| Compound | Symmetry | System | Functional | Remark | Result |
|---|---|---|---|---|---|
| orthorhombic PdSe2 | Pbca, No. 61 | Pd/Se site exchange, charge: 0 | r2SCAN+rVV10 | - | ΔE for site exchange of a nearby atom pair 2.46 eV |
| Pd2N2F3 | C2/m, No. 12 | - | r2SCAN+rVV10 | - | magnetic moment per atom 0.00 μB per atom |
| β-Ca2SiO4 | - | Li_Ca defect, 4e Wyckoff site, (x, y, z) = (0.3, 0.66, 0.57) | HSE | further charges may be stable | trap level Et − Ev (0/−1) 0.79 eV; trap depth Ec − Et (0/−1) 5.85 eV |
| intermetallic ZrCuGa | P63/mmc, No. 194 | (0001) facet, half a layer of Zr termination above CuGa | r²SCAN | - | vertical relaxation of surface zirconium (negative towards the centre of the slab) -0.34 Å |
| Nb2Se9 | P-1 | Sb on Se's site, site 2i at 0.08 0.84 0.17 | r2SCAN+rVV10 with HSE06 band edges | further charges may be stable | trap level Et − Ev (0/−1) 0.65 eV; trap depth Ec − Et (0/−1) 0.83 eV |
| Bi3B5O12 | Pnma, No. 62 | - | HSE | - | computed monolayer bandgap Eg 5.02 eV |
| SrCu2GeSe4 | Ama2 | Cu vacancy | HSE | - | trap level Et − Ev (0/−1) 0.09 eV; trap depth Ec − Et (0/−1) 1.61 eV |
| intermetallic Ti3Fe2Ga3 | P-62m, No. 189 | (10-10) facet, half a layer of TiGa termination above Ga | r²SCAN | - | half the trace of the surface stress tensor (tensile positive) 1.4 N/m |
| hexagonal La2O3 | P-3m1 | Ge on La's site next to N on O's site | r²SCAN | Ge_La–N_O(+8) may not be converged; Ge_La–N_O(+6) may not be converged | trap level Et − Ev (+8/+6) -0.32 eV |
| Rh | Fm-3m | (111) surface, ending in Rh over Rh | r²SCAN | - | surface energy per unit area 2.27 J/m^2 |
| fluorite CaF2 | - | V_Ca–V_Ca pair | PBE0 | v_Ca–v_Ca(-3) may not be converged; v_Ca–v_Ca(-4) may not be converged | trap level Et − Ev (−3/−4) 4.03 eV |
| Mg4Te3Se | P-4m2, No. 115 | (114) facet, Mg4Te3Se termination above Mg4Te3Se | r2SCAN+rVV10 | - | surface energy per unit area 0.49 J/m^2 |
| Ba0.65Ca0.35MoO4 | I41/a, No. 88 | disordered solid solution | r²SCAN | - | volume per atom 15.4 Å³ per atom |
| Sc3.75Mn1.25Ge3 | P63/mcm, No. 193 | disordered solid solution | r²SCAN | - | volume per atom 19.1 Å³ per atom |
| strontium bismuth oxide (SrBi2O6) | P-31m, No. 162 | neutral V_Bi defect, at the Bi-rich extreme | r²SCAN | - | formation energy E_f 7.24 eV |
| Zn3SeS2 | Cc, No. 9 | (13-3) facet, Zn3SeS2 termination above Zn3SeS2, from the bulk band edges | HSE | - | electron affinity (EA) 3.58 eV |
| intermetallic SrAuIn | Pnma, No. 62 | neutral V_Sr defect, at the Sr-rich extreme | r²SCAN | - | formation energy before geometry optimization 2.62 eV |
| orthorhombic Ru2Si3 | - | (100) facet, Si termination above 2 Ru, from the bulk band edges | HSE | - | ionization potential 5.09 eV |
| LaCF | C2/m | (100) surface, ending in La over F | r²SCAN | - | WF 2.95 eV |
| V2O5 | Cmcm | interstitial H | HSE | further charges may be stable | trap level Et − Ev (+1/0) 2.87 eV; trap depth Ec − Et (+1/0) 0.83 eV |
| Sr3Ag2 | R-3 | (0001) surface, ending in half a plane of Sr over 3 Sr | r²SCAN | - | surface energy per unit area 0.49 J/m^2 |
| intermetallic Tb2Ni2In | Cmmm, No. 65 | (001) facet, Ni2In termination above 2 Tb | r²SCAN | - | WF 4.37 eV |
| Sc6Te2Se | C2/m, No. 12 | (010) facet, Sc6Te2Se termination above Sc6Te2Se | r²SCAN | - | vertical relaxation of surface tellurium (negative towards the centre of the slab) 0.11 Å; vertical relaxation of surface selenium (negative towards the centre of the slab) 0.20 Å |
| copper vanadium oxide (Cu3VO4) | I-42m, No. 121 | (001) facet, half a layer of Cu termination above 2 O | r²SCAN | - | computed electronic band gap of the surface 0.43 eV |